DFT results

Within GGA-PBEsol, Ti$_2$ZrSnO$_8$ (I$\bar{4}$) (remark: doubtful) is found to have a direction-averaged hole mass m$_h$ (harmonic mean) of 2.832 m₀.
Within GGA-PBEsol, ordered Na$_2$Si$_{0.5}$Ge$_{0.5}$S$_3$ (Cm) is found to have a direction-averaged hole mass m$_h$ (harmonic mean) of 1.550 m₀.